First-principles data

crystal	symmetry	theory	remark	result
BaHo₂NiO₅	Immm, orthorhombic	r2SCAN+U	-	elastic modulus c<sub>11</sub> 300 GPa; elastic modulus c<sub>12</sub> 55.6 GPa; elastic modulus c<sub>13</sub> 119 GPa; elastic modulus c<sub>22</sub> 292 GPa; elastic modulus c<sub>23</sub> 74.7 GPa; elastic modulus c<sub>33</sub> 261 GPa
Ag<sub>4</sub>Mg	I4/m	DFT-r2SCAN	-	elastic modulus c<sub>16</sub> -16.4 GPa
BiSn<sub>3</sub>Sc<sub>2</sub>	I4<sub>1</sub>/amd	DFT-r2SCAN	-	elastic modulus c<sub>11</sub> 110 GPa; elastic modulus c<sub>12</sub> 65.0 GPa; elastic modulus c<sub>13</sub> 41.6 GPa; elastic modulus c<sub>33</sub> 89.0 GPa; elastic modulus c<sub>44</sub> 28.3 GPa; elastic modulus c<sub>66</sub> 52.8 GPa
PdNi<sub>2</sub>Se<sub>6</sub>	C2/m	r2SCAN+rVV10	-	elastic modulus c<sub>44</sub> 31.8 GPa; elastic modulus c<sub>55</sub> 27.8 GPa; elastic modulus c<sub>66</sub> 40.0 GPa; elastic modulus c<sub>15</sub> 12.5 GPa; elastic modulus c<sub>25</sub> 15.9 GPa; elastic modulus c<sub>35</sub> 35.2 GPa
HfIrCuSn	F-43m	DFT-r2SCAN	elastically unstable	elastic modulus c<sub>11</sub> 176 GPa; elastic modulus c<sub>12</sub> 184 GPa; elastic modulus c<sub>44</sub> 81.1 GPa
Ba3Rh3In	Cmcm	DFT-r2SCAN	-	elastic modulus c<sub>11</sub> 86.2 GPa; elastic modulus c<sub>12</sub> 35.8 GPa; elastic modulus c<sub>13</sub> 38.4 GPa; elastic modulus c<sub>22</sub> 59.0 GPa; elastic modulus c<sub>23</sub> 36.3 GPa; elastic modulus c<sub>33</sub> 74.9 GPa
Pd<sub>4</sub>Sr<sub>3</sub>Ge<sub>4</sub>	Immm	DFT-r2SCAN	-	elastic modulus c<sub>44</sub> 32.8 GPa; elastic modulus c<sub>55</sub> 34.5 GPa; elastic modulus c<sub>66</sub> 26.9 GPa
potassium vanadium trioxide	Pbcm	DFT-r2SCAN	-	elastic modulus c<sub>11</sub> 41.6 GPa; elastic modulus c<sub>12</sub> 25.0 GPa; elastic modulus c<sub>13</sub> 22.5 GPa; elastic modulus c<sub>22</sub> 49.5 GPa; elastic modulus c<sub>23</sub> 17.3 GPa; elastic modulus c<sub>33</sub> 76.1 GPa
(VO)<sub>3</sub>(AsO<sub>4</sub>)<sub>2</sub>·2H<sub>2</sub>O	P-1	r2SCAN+U	-	elastic modulus c<sub>24</sub> -19.7 GPa; elastic modulus c<sub>25</sub> -2.6 GPa; elastic modulus c<sub>26</sub> -5.8 GPa; elastic modulus c<sub>34</sub> -21.0 GPa; elastic modulus c<sub>35</sub> -9.0 GPa; elastic modulus c<sub>36</sub> 8.0 GPa
Au<sub>2</sub>Ag<sub>2</sub>PtPd<sub>2</sub>	C2/m	DFT-r2SCAN	-	elastic modulus c<sub>44</sub> 57.0 GPa; elastic modulus c<sub>55</sub> 39.4 GPa; elastic modulus c<sub>66</sub> 63.1 GPa; elastic modulus c<sub>15</sub> -21.5 GPa; elastic modulus c<sub>25</sub> 1.4 GPa; elastic modulus c<sub>35</sub> 23.2 GPa
CrIn<sub>2</sub>S<sub>4</sub>	Imma	DFT-r2SCAN	-	elastic modulus c<sub>44</sub> 35.0 GPa; elastic modulus c<sub>55</sub> 33.5 GPa; elastic modulus c<sub>66</sub> 13.7 GPa
Ni<sub>2</sub>Ca<sub>2</sub>Ge<sub>2</sub>N	C2/m	DFT-r2SCAN	-	elastic modulus c<sub>44</sub> 59.0 GPa; elastic modulus c<sub>55</sub> 47.2 GPa; elastic modulus c<sub>66</sub> 52.2 GPa; elastic modulus c<sub>15</sub> 1.0 GPa; elastic modulus c<sub>25</sub> 7.9 GPa; elastic modulus c<sub>35</sub> -13.1 GPa
MgZr4Co2In4	P2/m	DFT-r2SCAN	-	elastic modulus c<sub>11</sub> 148 GPa; elastic modulus c<sub>12</sub> 55.0 GPa; elastic modulus c<sub>13</sub> 52.7 GPa; elastic modulus c<sub>22</sub> 142 GPa; elastic modulus c<sub>23</sub> 70.5 GPa; elastic modulus c<sub>33</sub> 175 GPa
Fe<sub>2</sub>YC<sub>2</sub>	Fddd	DFT-r2SCAN	-	elastic modulus c<sub>11</sub> 319 GPa; elastic modulus c<sub>12</sub> 158 GPa; elastic modulus c<sub>13</sub> 213 GPa; elastic modulus c<sub>22</sub> 427 GPa; elastic modulus c<sub>23</sub> 146 GPa; elastic modulus c<sub>33</sub> 349 GPa
ordered Ba<sub>0.5</sub>Sr<sub>0.5</sub>Al	Cmcm	r2SCAN+rVV10	elastically unstable	elastic modulus c<sub>11</sub> 67.1 GPa; elastic modulus c<sub>12</sub> 6.8 GPa; elastic modulus c<sub>13</sub> 10.2 GPa; elastic modulus c<sub>22</sub> 33.9 GPa; elastic modulus c<sub>23</sub> 2.1 GPa; elastic modulus c<sub>33</sub> 67.7 GPa
UNiAl	P-62m	DFT-r2SCAN	-	elastic modulus c<sub>11</sub> 160 GPa; elastic modulus c<sub>12</sub> 64.3 GPa; elastic modulus c<sub>13</sub> 94.4 GPa; elastic modulus c<sub>33</sub> 205 GPa; elastic modulus c<sub>44</sub> 63.4 GPa